First-principles data

Formula & System & Theory & Remark & Lower bound on ν_imag at the transition state [cm⁻¹] \\
\hline
amorphous SiO2 with a surface OH concentration of 4.1 per nm² & reaction O-SiCl3* + H2O → O-SiCl2(OH)* + HCl (co-reactant's ligand exchange; following O-H* + SiCl4 → O-SiCl3* + HCl; the grafted Si is bonded to one O of the surface), 1.45 nm² simulation cell & r²SCAN+rVV10 & one patch of a glass that a learned potential made & 107 \\